{"formula": "Al2GaIn3As6", "sg": "Cm, No. 8", "case": "Ge atom occupying an In lattice site (site 2 of 3), on 1 of 9 sublattice sites", "xc": "vdW-DF3-opt1", "remark": "doubtful: it includes the strain energy of another functional's geometry", "substitutional energy [eV]": 1.10}